Co3Cu intermetallic in P63/mmc
functional: TPSS
cell volume per atom: 11 A^3/atom

TiReS4 (titanium rhenium sulfide) in P-3m1, P = 4 GPa
functional: DFT (PBEsol)
net magnetic moment μ: 0.0 μ_B/atom